Calculated properties

- Cs2F5La (Pnma), anion: F, per: gas, start: crystal: DFT (r2SCAN) energy required to liberate HF by reaction with water vapour 0.95 eV per HF